DFT results

Compound  System  Method  Remark  Thermodynamic energy threshold E_thr at 0 K [eV]
gas-phase dissociative ionization e⁻ + Mo(NtBu)H → Mo(NtBu) + H⁺ + 2 e⁻  -  B2GP-PLYP-D3(BJ)//ωB97X-D3(BJ)  not checked against measurements; a ground state's spin is unsure; spin-contaminated  16.49
the gas-phase dissociative ionization e⁻ + PH2(NMe2) → PH2⁺ + NMe2 + 2 e⁻  -  r2SCAN-D4//ωB97X-D3(BJ)  not checked against measurements  12.63
gas-phase DEA reaction SiHClBrI + e⁻ → SiHClBr⁻ + I  -  B2GP-PLYP-D3(BJ)//ωB97X-D3(BJ)  not checked against measurements  0.72
gas-phase ion-pair formation e⁻ + HfCp2Br2 → HfCpBr2⁺ + Cp⁻ + e⁻  -  r2SCAN-D4//ωB97X-D3(BJ)  not checked against measurements  8.78
the gas-phase dissociative electron attachment e⁻ + Co(EtCp) → Co⁻ + EtCp  -  CCSD(T)//ωB97X-D3(BJ)  not checked against measurements  2.30
gas-phase ion-pair formation e⁻ + ZrCl3(SMe) → ZrCl2(SMe)⁺ + Cl⁻ + e⁻  -  B2GP-PLYP-D3(BJ)//ωB97X-D3(BJ)  not checked against measurements  8.71
gas-phase ion-pair formation e⁻ + AlCl2(OEt) → AlCl2⁻ + OEt⁺ (rearranged) + e⁻  -  PBE0-D3(BJ)//ωB97X-D3(BJ)  not checked against measurements  8.70
gas-phase ion-pair formation e⁻ + AlBr3(OMe2) → AlBr3⁻ + Me2O⁺ + e⁻  -  r2SCAN-D4//ωB97X-D3(BJ)  not checked against measurements  9.12
gas-phase dissociative ionization e⁻ + SnMe2(SiH3) → SnMe2 + SiH3⁺ + 2 e⁻  -  CCSD(T)//ωB97X-D3(BJ)  not checked against measurements  9.70
formation of the BHI⁺/I⁻ ion pair in electron collisions with free BHI2 molecules  -  ωB97M-V//ωB97X-D3(BJ)  not checked against measurements  7.81
dissociative electron attachment to gas-phase HfCl3(NC4H8) yielding Cl⁻ and HfCl2(NC4H8)  ligand: pyrrolidino  ωB97M-V//ωB97X-D3(BJ)  not checked against measurements  1.75
the gas-phase ion-pair formation e⁻ + OiPr → iPr⁺ + O⁻ + e⁻  parent molecule: isopropoxyl radical  r2SCAN-D4//ωB97X-D3(BJ)  not checked against measurements  9.85
the gas-phase dissociative electron attachment e⁻ + EtC≡CEt → CH3CH2CC⁻ + C2H5  parent molecule: 3-hexyne  r2SCAN-D4//ωB97X-D3(BJ)  not checked against measurements  2.34
electron-induced ion-pair dissociation of gaseous As(CF3)2 into CF3⁻ and rearranged As(CF3)⁺  -  ωB97M-V//ωB97X-D3(BJ)  not checked against measurements  9.25
gas-phase dissociative ionization e⁻ + CuCl(SMe2) → Cu(SMe2) + Cl⁺ + 2 e⁻  -  PBE0-D3(BJ)//ωB97X-D3(BJ)  not checked against measurements  17.87
dissociative electron attachment to gas-phase CF2 yielding F⁻ and CF  -  PBE0-D3(BJ)//ωB97X-D3(BJ)  not checked against measurements  2.02
dissociative electron attachment to gas-phase CBr2 yielding Br⁻ and CBr  -  r2SCAN-D4//ωB97X-D3(BJ)  not checked against measurements  -0.55
gas-phase dissociative electron attachment e⁻ + Zr(NH2)(NMe2)2 → Zr(NMe2)2⁻ + NH2  -  r2SCAN-D4//ωB97X-D3(BJ)  not checked against measurements  4.00
the gas-phase dissociative ionization e⁻ + SiF2(OEt) → SiF2⁺ + OEt + 2 e⁻  -  PBE0-D3(BJ)//ωB97X-D3(BJ)  not checked against measurements; a structure keeps a stray imaginary mode  13.43
gas-phase dissociative ionization e⁻ + Ni(NMe2)2 → Ni(NMe2)⁺ + NMe2 + 2 e⁻  -  r2SCAN-D4//ωB97X-D3(BJ)  not checked against measurements; a ground state's spin is unsure  9.80
gas-phase dissociative ionization e⁻ + AlMeI → AlMe⁺ + I + 2 e⁻  -  PBE0-D3(BJ)//ωB97X-D3(BJ)  not checked against measurements  10.00
IrCl(CO)2⁺ + CO + 2e⁻ channel in electron ionization of gas-phase IrCl(CO)3  -  PBE0-D3(BJ)//ωB97X-D3(BJ)  not checked against measurements  10.97
dissociative ionization of gas-phase LuI2 by electron impact to give LuI⁺ + I + 2e⁻  -  B2GP-PLYP-D3(BJ)//ωB97X-D3(BJ)  not checked against measurements  9.89
dissociative ionization of gaseous Ta(NH2)4 by electron impact to give Ta(NH2)3 + NH2⁺ + 2 e⁻  -  ωB97M-V//ωB97X-D3(BJ)  not checked against measurements  15.08